DFT results

* Ti$_{2}$IrRh$_{5}$ (I4/mmm, no. 139): RPA@r2SCAN enthalpy of mixing ΔH$_{mix}$ from the Pm$\bar{3}$m end members TiIr$_{3}$ and TiRh$_{3}$ -15.83 meV per atom